DFT results

With r²SCAN+rVV10, we obtain for N-substituted t-phase HfO$_{2}$ (space group P42/nmc), 9.38% of anion sites N, 4.69% of O sites vacant for charge compensation (Hf$_{32}$O$_{55}$N$_{6}$ periodic cell, no epitaxial constraint, relaxed lattice) (remark: the cell is held, and may deform if free) an average Z*$_{Born}$(Hf) of 5.20 e, an average Z*$_{Born}$(N) of -3.23 e and an average Z*$_{Born}$(O) of -2.67 e. Calculations on gaseous POCl3⁻ (doublet, anion of: phosphoryl chloride) with ωB97X-D3(BJ) yield a lowest Hirshfeld spin population on a single Cl atom of 0.10 and a highest Hirshfeld atomic spin density on any Cl atom of 0.26. Calculations on an O atom (bonded to 1 In and 3 Zn; 2.57 Å from the defect) at interstitial H (charge -1; as H on metal; nearest metals Zn at 1.9 Å, In at 2.0 Å, In at 2.2 Å, Zn at 3.2 Å and Ga at 3.3 Å) in amorphous InGaZnO_x (In/Ga/Zn molar ratio 5/1/6) with r2SCAN meta-GGA (remark: such values missed their lab check; a learned potential made the glass; usually not the lowest form at this charge) yield a ¹⁷O NMR quadrupolar coupling parameter C_Q of -2.82 MHz and an EFG asymmetry parameter η of 0.33. With HSE06 on r²SCAN geometries, we obtain for an In atom (with a share of the trapped electrons; neighbours O at 2.10, 2.27, 2.30, 2.39 and 2.47 Å; nearest metal In at 2.89 Å; 2.82 Å from the defect) at interstitial H (charge -1; as a hydroxyl; nearest metals Ga at 2.3 Å, Zn at 2.5 Å, Ga at 2.6 Å, In at 2.8 Å and In at 2.8 Å) in amorphous InGaZnO_x (In/Ga/Zn molar ratio 3/2/1) (remark: such values missed their lab check, which had only other elements; a learned potential made the glass; metals trap two of the electrons, and in HSE06 such forms are almost never as stable as charge +1; includes a lasting rearrangement of the glass) a ¹¹⁵In quadrupolar coupling constant C_Q of -275 MHz and an EFG asymmetry parameter η of 0.11. With HSE06 ΔSCF, we obtain for a Zr atom (bonded to 7 O at 2.05 to 2.27 Å; 6.3 Å into the monoclinic ZrO2 from the interface) in a stack of monoclinic-phase (001) ZrO$_{2}$ on top of a-SiO$_{2}$ (remark: atoms' shifts narrowly missed their lab check; one small model of the interface) a Zr 3d core-level shift relative to the mean binding energy inside the monoclinic ZrO$_{2}$ of 0.06 eV. Calculations on the aqueous equilibrium [SnF2(OH)4]²⁻ + HF ⇌ [SnF3(OH)3]²⁻ + H2O with PBE0-D3(BJ)/SMD//B3LYP-D4 with 12 explicit outer waters (remark: not checked against measurements, and ωB97M-V/SMD's mean absolute error on binding constants is 1.8 log units) yield a log K at 25 °C of 5.3. Calculations on gaseous Mo(iPrCp)H⁻ (sextet, anion of: hydrido(isopropylcyclopentadienyl)molybdenum) with ωB97X-D3(BJ) (remark: a ground state's spin is unsure) yield a shortest Mo–C bond length (central atom to ligand) of 2.492 angstrom, a center-to-ligand d$_{max}$(Mo–C) of 2.558 angstrom, a distance from central Mo to ligand H of 1.800 angstrom and a H-Mo-iPrCp angle of 134 degrees. Calculations on a Ga dangling bond back-bonded to three N atoms near the interface of SiO$_{2}$ on the polar faces of Al$_{0.25}$Ga$_{0.75}$N (0.6 Å into the Al0.25Ga0.75N from interface 1, the metal face, (0001), of Al0.25Ga0.75N against SiO2, total charge 0, reaction: Ga• + H2O → Ga-OH + H) with HISS (remark: one path at one site in one model; the released atom ends up bonded, not free; an end point may not be fully relaxed; may include a change elsewhere in the stack; more than one step, with one saddle converged; the reactants have a lower arrangement; no saddle lies above both ends; not checked against measurements) yield an E$_{TS}$ − E$_{IS}$ of 1.97 eV. Calculations on SiMe3(NHSiMe3) adsorbed on bare Mo(110) (0.89 intact molecules per nm²) with r²SCAN+rVV10 yield a shortest C-Mo bond length between adsorbate and surface of 2.63 angstrom, a shortest N-Mo bond length between adsorbate and surface of 2.62 angstrom, a largest-magnitude change in Si-N bond length on adsorption (signed) of 0.058 angstrom, a largest-magnitude change in C-H bond length on adsorption (signed) of 0.026 angstrom and a largest-magnitude change in N-H bond length on adsorption (signed) of 0.019 angstrom. With transition-state theory on CCSD(T)//PBE0-D3(BJ), we obtain for the gas-phase reaction Ru(EtCp)2 + HF → Ru(EtCp)F + EtCpH (remark: not checked against measurements; the saddle lies below the separated products; the barrier from the reactants' complex may be much higher) a log10 of the reaction frequency per molecule (s⁻¹) in 100 Pa of co-reactant at 200 °C of -18.6, a log10 of the reaction frequency per molecule (s⁻¹) in 100 Pa of co-reactant at 300 °C of -13.7 and a log10 of the reaction frequency per molecule (s⁻¹) in 100 Pa of co-reactant at 400 °C of -11.1. With HISS + transition-state theory with r²SCAN prefactors, we obtain for hydrogen interstitial (H_i) in a-In-Ga-Zn-O with In:Ga:Zn = 3:1:1 (168-atom model no. 3) (remark: a learned potential made the glass; the activation energy is too high, to judge by measurements; corrected for the glass's own relaxation) an E$_{a}$ from an Arrhenius fit of the defect diffusivity over 100–400 °C, charge state +1 of 1.43 eV and a log10 of the diffusion pre-exponential factor D$_{0}$ in cm²/s, charge state +1, 100 to 400 °C of -0.5. Calculations on the reaction O-H* + RuO4 → O-RuO3(OH)* on a-SiO$_{2}$ with an OH site density of 4.1 sites/nm² (lateral cell area 1.45 nm², under 10 Pa of gas) with transition-state theory on HSE06-D3(BJ)//r²SCAN+rVV10 (remark: r2SCAN+rVV10 missed its lab check on sticking probabilities; its electronic state is in doubt; one patch of a glass that a learned potential made; the slab has a lower form) yield a common logarithm of the rate coefficient for the reverse process (per second) at 250 °C of 11.7. Calculations on isolated Rh atom on defective free-standing ML 1T-HfSe$_{2}$ (one V_Se, upper Se sublayer) (transition state for permeation through the layer) with r²SCAN+rVV10 yield a Δz from the sheet mid-plane (positive upward) of 0.23 angstrom, a QTAIM charge of Rh of -0.59 e, a nearest-neighbor Rh–Hf distance of 2.50 angstrom, a nearest-neighbor Rh–Se distance of 2.77 angstrom and an energy cost of deforming the sheet of 0.42 eV. Calculations on one Ga atom on defect-free freestanding single-layer 1T-PtS$_{2}$ (as adsorbed, periodic sheet model with 48 atoms) with HSE06+rVV10 on r²SCAN+rVV10 geometries (remark: the spin state depends on the k-mesh) yield a highest occupied molecular orbital (HOMO) energy with respect to the vacuum on the atom's side of the sheet of -4.78 eV and a lowest unoccupied eigenvalue aligned to the electrostatic vacuum potential on the atom's side of -4.21 eV. Calculations on an adlayer of CH$_{3}$O on the Si-terminated (110) surface of Mo$_{3}$Si (surface cell area 1.35 nm²) with r²SCAN+rVV10//rev-vdW-DF2 (remark: not checked against measurements; the surface itself rearranges; at best metastable in rev-vdW-DF2) yield an adlayer energy of formation normalized per adsorbate, 12.6 adsorbates per nm², reference gases CH$_{4}$, H$_{2}$O and H$_{2}$ of 0.91 eV. Calculations on an O atom (bonded to 3 In and 1 Zn at 1.88 to 2.49 Å) in non-crystalline InGaZnO$_{4}$ formed by cooling at 270 kelvin per picosecond (no defects, quench #4) with HSE06 on r²SCAN geometries (remark: such values missed their lab check; a learned potential made the glass) yield a ¹⁷O NMR quadrupolar coupling parameter C_Q of -2.32 MHz. With rev-vdW-DF2, we obtain for Hf(NMe2)4 adsorbed on bare TiN(111), ending in Ti (0.68 intact molecules per nm²) (remark: the same calculation in r2SCAN+rVV10 missed its lab check; at best metastable, as a reacted form is lower in r2SCAN+rVV10) an electronic adsorption energy ΔE$_{ads}$, exothermic negative of -3.16 eV. Calculations on Ti substituting for N in free-standing single-layer h-BN with HSE06 hybrid DFT (remark: the same atoms are lower as another defect; the conduction band edge is a weakly bound state; such values missed their lab check) yield an E$_{c}$ − ε(2+/+) of 6.28 eV, an E$_{c}$ − ε(+/0) of 3.87 eV and an E$_{c}$ − ε(0/−) of 1.33 eV. Calculations on Ar$_\text{i}$ in α-germanium(II) telluride [R3m] with DD-RSH-CAM (remark: the carriers may be the host's own; a charge may not be stable; a lower state may be missing; the guest may have taken a host atom's site; this method missed its lab check) yield a highest thermodynamically stable charge state of 0.00 e and a lowest stable charge state q of -2 e. Calculations on boron interstitial migration in hexagonal elemental ruthenium [P6$_{3}$/mmc] (along the slowest direction, in the (001) plane) with RPBE + harmonic transition-state theory on rescaled r²SCAN geometries and vibrations (remark: the same calculation in r2SCAN missed its lab check on diffusivities) yield a log10 of the diffusion coefficient in m²/s at 100 °C of -31.0, a log10 of the diffusion coefficient in m²/s at 400 °C of -19.6, a log10 of the diffusion coefficient in m²/s at 800 °C of -14.3, an Arrhenius activation energy E$_{a}$ of diffusion at 400 °C of 1.90 eV and a log10 of the diffusion pre-exponential factor D$_{0}$ (m²/s) at 400 °C of -5.4. Calculations on a single Ru adatom on Hf(0001) with DFT (PBEsol) yield a distance to the closest Hf atom at the energetically most favorable site of 2.47 angstrom, a vertical adatom height in the most favourable adsorption site, referenced to the clean surface's outermost atom of 1.70 angstrom and an unsigned Hirshfeld spin moment of the adatom in its ground-state adsorption site of 0.00 μ_B. With ωB97M-V//PBE0-D3(BJ), we obtain for the gas-phase reaction SiH2(NHtBu)2 → Si(NHtBu)2 + H2 a ΔH(298 K) of reaction of 125.8 kJ mol⁻¹, a reaction Gibbs free energy at 298 K and 1 bar of 91 kJ mol⁻¹, a reaction Gibbs free energy at 500 K and 1 bar of 67 kJ mol⁻¹ and a reaction Gibbs free energy at 700 K and 1 bar of 44 kJ mol⁻¹. With LAK on r²SCAN geometries, we obtain for an In atom (bonded to 5 O; 2.65 Å from the defect) at interstitial H (charge +1; as a hydroxyl; nearest metals Zn at 2.3 Å, In at 2.6 Å, In at 2.8 Å, Ga at 2.8 Å and Zn at 3.3 Å) in amorphous InGaZnO_x (In/Ga/Zn molar ratio 1/1/2) (remark: such values missed their lab check, which had only other elements; a learned potential made the glass) a ¹¹⁵In quadrupolar coupling constant C_Q of 227 MHz. Calculations on Hg on Zr's site in monoclinic ZrO2 [P21/c] (charge -2, atom: O with 2 Zr at 1.97 to 2.08 Å and 1 Hg at 2.22 Å, 2.2 Å from the defect) with HSE06 ΔSCF on r²SCAN geometries (remark: such values missed their lab check) yield an O 1s BE shift referenced to the same crystallographic site in the pristine host of -0.83 eV and an O 1s binding energy minus its site-averaged value in the defect-free lattice of -1.08 eV.